transition-state theory on r2SCAN+rVV10 (no better than guessing on published processes) predicts that the initial uptake of tricarbonyl(1,3-cyclohexadiene)ruthenium with no inhibitor on bare Ru(0001) versus amorphous HfO2 with 6.7 OH per nm² (precursor at 10 Pa) (remark: this method missed its lab check on sticking probabilities; first steps on ideal surfaces, not a film's selectivity; one patch of a glass that a learned potential made; this approach missed its lab check on selectivity; uptake on Ru(0001) may be too high) has a log10 of the uptake rate on Ru(0001) over that on HfO2 (150 °C) of 10.8, a log10 of the uptake rate on Ru(0001) over that on HfO2 (250 °C) of 9.7 and a log10 of the uptake rate on Ru(0001) over that on HfO2 (350 °C) of 9.0.